Rh atom at the Σ3 twist boundary on the (110) plane of bcc Mo, solute swapped for a Mo atom 1.2 Å from the plane of the boundary, one per 0.84 nm² of boundary area by r2SCAN meta-GGA (remark: this method missed its lab check) => segregation energy ΔE_seg from a bulk Mo substitutional site (negative if bound) -0.51 eV